Simulation summary

Ga2CO [P3m1] / optB88-vdW / atomic volume: 13.0 Å³/atom